PET-MAD-S 1.6 (machine-learned potential) predicts that hafnium zirconium oxide (Hf<sub>3</sub>ZrO<sub>8</sub>) (I-42m) has an energy relative to the composition-weighted average of HfO<sub>2</sub> and ZrO<sub>2</sub> in their P42/nmc forms of -0.416 meV/atom.